Computed values

We ran ωB97X-D3(BJ) on gaseous Si(OMe)3(Me-amd)⁻ (doublet, anion of: (N,N'-dimethylacetamidinato)trimethoxysilane) (remark: the ion is at best metastable) and found that its smallest silicon–oxygen internuclear separation (central atom to ligand) is 1.688 Å, its longest Si(center)–O(ligand) distance is 1.734 Å, its smallest silicon–nitrogen internuclear separation (central atom to ligand) is 1.778 Å, its longest Si(center)–N(ligand) distance is 1.912 Å, its N-Si-N bond angle is 71 deg and its narrowest N–Si–O angle is 90 deg.